{"compound": "C₈H₆N₆O₅", "space_group": "P1̄", "method": "r2SCAN+rVV10", "elastic shear modulus [GPa]": 4.8, "tensile modulus [GPa]": 12.9, "negative ratio of transverse to axial strain": 0.35, "D_calc [g/cm^3]": 1.77, "incompressibility K [GPa]": 13.0, "universal anisotropy index A^U": 5.3}
{"compound": "C₆H₈N₄O₂", "space_group": "P2₁/c", "method": "r2SCAN+rVV10 shifted to the HSE06 gap", "RI at 589 nm (vibration direction 18° from a)": 0.64, "n (E ∥ b, λ = 589 nm)": 2.14, "index of refraction at 589 nm for light polarized 20° from the c-axis": 3.75}
{"compound": "AgAuZn", "space_group": "Imm2", "method": "DFT (r2SCAN)", "nearest-neighbour Au–Zn distance [Å]": 2.68, "nearest-neighbour Ag–Zn distance [Å]": 2.74}
{"compound": "Sr₃Cu₂Ga₇", "space_group": "R3̄m", "method": "DFT (r2SCAN)", "average volume per atom [Å³ per atom]": 20.1}
{"compound": "Ce₂Te₄O₁₁", "space_group": "C2/c", "method": "r2SCAN+U", "Te 5p electron count per atom (filled states)": 1.9, "Te 5p-band center vs. VBM (occupied states) [eV]": -6.39, "O 2p electron count per atom (filled states)": 4.9, "O 2p-band center vs. VBM (occupied states) [eV]": -4.68}
{"compound": "ZrAgAu", "space_group": "P2₁/m", "method": "DFT (r2SCAN)", "average volume per atom [Å³ per atom]": 18.8}
{"compound": "Ba3PaV2O9", "space_group": "Cm", "method": "r2SCAN+U", "conduction-band density-of-states effective mass [m_e]": 7.9, "300 K effective density of conduction-band states NC [cm⁻³]": 5.6e+20, "energy separation to the next conduction band of the same spin [eV]": 0.02, "energy separation to the opposite-spin conduction band minimum [eV]": 0.74, "effective mass (holes) [m_e]": 2.7, "effective hole mass for density of states calculations [m_e]": 3.4}
{"compound": "C₆H₂N₃Cl₃", "space_group": "P2₁", "method": "r2SCAN+rVV10", "nearest-neighbour C–H distance [Å]": 1.08, "N–N nearest-neighbor distance [Å]": 1.13, "C–C nearest-neighbor distance [Å]": 1.38, "nearest-neighbour C–N distance [Å]": 1.40, "nearest-neighbour C–Cl distance [Å]": 1.72}
{"compound": "Zr₄Cu₃Au", "space_group": "Pmm2", "method": "DFT (r2SCAN)", "remark": "elastically unstable", "C11 [GPa]": 153, "C12 [GPa]": 97.5, "C13 [GPa]": 106, "C22 [GPa]": 189, "C23 [GPa]": 115, "C33 [GPa]": 194}
{"compound": "La₂AgPdO₆", "space_group": "P1̄", "method": "r2SCAN shifted to the HSE06 gap", "calculated blueshift of the absorption onset from the bandgap [eV]": 0.38, "energy at which direct absorption first reaches 10 per micrometre [eV]": 1.92, "absorption coefficient at 589 nm from direct transitions [per μm]": 17, "ideal PCE at 0.5 μm absorber thickness (direct transitions only) [%]": 21.9}
{"compound": "Tl3Al2(PO4)3", "space_group": "Pnma", "method": "DFT (r2SCAN)", "average QTAIM charge of Tl [e]": 0.82, "average QTAIM charge of Al [e]": 2.61, "average QTAIM charge of P [e]": 3.89, "average QTAIM charge of O [e]": -1.61}
{"compound": "Sr₂Pd₂Al", "space_group": "Fdd2", "method": "DFT (r2SCAN)", "spectral width of the hyperbolic regime [eV]": 0.00, "average interband contribution to Im(ε) in the 800–2500 nm range": 40}
{"compound": "RbOsCl₂F₆", "space_group": "Pmmn", "method": "r2SCAN+rVV10", "CB effective mass mn* within the layers [m_e]": 3.6, "conduction-band density-of-states effective mass [m_e]": 6.3, "300 K effective density of conduction-band states NC [cm⁻³]": 3.9e+20, "energy separation to the next conduction band of the same spin [eV]": 0.05, "effective mass (holes) [m_e]": 24, "in-plane hole effective mass [m_e]": 19}
{"compound": "ZrMn2", "space_group": "R-3m", "method": "r2SCAN with spin–orbit coupling", "magnetocrystalline anisotropy constant [MJ/m³]": -1.43, "E_MCA [meV per magnetic atom]": -0.22, "spin magnetization [T]": 0.50}
{"compound": "BaNiSn2", "space_group": "Cmmm", "method": "DFT (r2SCAN)", "interband contribution to ε2 at 0.5 eV": 23, "interband contribution to ε2 at 0.75 eV": 26, "interband contribution to ε2 at 1 eV": 21, "interband contribution to ε2 at 1.25 eV": 16, "interband contribution to ε2 at 1.5 eV": 19, "interband contribution to ε2 at 2 eV": 12}
{"compound": "MgCuAu3", "space_group": "C2/c", "method": "DFT (r2SCAN)", "average QTAIM atomic volume of Mg [Å3]": 5.3, "average QTAIM atomic volume of Cu [Å3]": 12.5, "average QTAIM atomic volume of Au [Å3]": 21.0}